{"formula": "a-Si0.177C0.823:H (21 at.% H, mass density 1.864 g cm⁻³)", "xc": "r2SCAN+rVV10", "remark": "a learned potential made the glass", "harmonic heat capacity (500 K) [J/(g K)]": 1.30, "harmonic heat capacity (600 K) [J/(g K)]": 1.44}
{"formula": "Co-Fe-Y metallic glass (11 at.% Fe and 10 at.% Y, balance Co)", "xc": "r²SCAN", "remark": "a learned potential made the glass", "harmonic heat capacity (100 K) [J/(g K)]": 0.238, "harmonic heat capacity (150 K) [J/(g K)]": 0.311, "harmonic heat capacity (200 K) [J/(g K)]": 0.347, "harmonic heat capacity (250 K) [J/(g K)]": 0.366, "harmonic heat capacity (300 K) [J/(g K)]": 0.377, "harmonic heat capacity (400 K) [J/(g K)]": 0.389}
{"formula": "amorphous Nb2O5", "case": "Ta on Nb's site, mean over sites", "xc": "r²SCAN", "remark": "the same calculation in HSE06 failed its lab check; a learned potential made the glass", "transition level above valence band (+1/0) [eV]": 0.35, "transition level above valence band (0/-1) [eV]": 3.15, "transition level above valence band (-1/-2) [eV]": 3.18, "transition level above valence band (0/-2) [eV]": 3.17}
{"formula": "amorphous aluminum yttrium zirconium oxide (Y/(Al+Y+Zr) = 0.4, Zr/(Al+Y+Zr) = 0.05)", "xc": "r2SCAN+rVV10", "remark": "a learned potential made the glass", "electronic dielectric constant": 3.36, "static dielectric constant": 13.9}
{"formula": "amorphous indium tin zirconium oxide (Sn/(In+Sn+Zr) = 0.39, Zr/(In+Sn+Zr) = 0.2)", "xc": "r²SCAN", "remark": "a learned potential made the glass", "static dielectric constant": 16.608}
{"formula": "amorphous aluminum silicon boron oxide (Si/(Al+Si+B) = 0.31, B/(Al+Si+B) = 0.17)", "xc": "r²SCAN", "remark": "a learned potential made the glass", "static dielectric constant": 5.940}
{"formula": "amorphous Al59Si33Sr8 oxide", "xc": "r2SCAN+rVV10", "remark": "a learned potential made the glass; this method failed its lab check; its conductivities tend to be low", "Allen-Feldman thermal conductivity at 300 K [W/(m K)]": 1.07, "thermal diffusivity at 300 K [mm²/s]": 0.497}
{"formula": "amorphous bismuth tungsten oxide (W/(Bi+W) = 0.37)", "xc": "r2SCAN with HSE06's shift", "remark": "a learned potential made the glass", "calculated Tauc gap [eV]": 3.741, "refractive index at 633 nm": 2.139}
{"formula": "a-Si0.877N0.123:H (27 at.% H, mass density 2.093 g cm⁻³)", "xc": "r2SCAN+rVV10", "remark": "a learned potential made the glass; this method failed its lab check; its conductivities tend to be low", "Allen-Feldman thermal conductivity (600 K) [W/(m K)]": 0.612}
{"formula": "amorphous Si45Mg44Ta6La5 oxide", "xc": "a learned potential", "density [g/cm³]": 3.304, "number density [atoms/nm³]": 77.084, "mean coordination of the cations": 4.625}
{"formula": "a-SiLaAlON (24.4 at.% Si, 11.2 at.% La, 1.9 at.% Al, 50.6 at.% O and 11.9 at.% N)", "xc": "r2SCAN+rVV10", "remark": "a learned potential made the glass; this method failed its lab check; its conductivities tend to be low", "Allen-Feldman thermal conductivity at 300 K [W/(m K)]": 0.724, "thermal diffusivity at 300 K [mm²/s]": 0.368}
{"formula": "amorphous Ta73Si27 oxide", "xc": "r2SCAN+rVV10", "remark": "a learned potential made the glass; this method failed its lab check; its conductivities tend to be low", "Allen-Feldman thermal conductivity (600 K) [W/(m K)]": 0.704}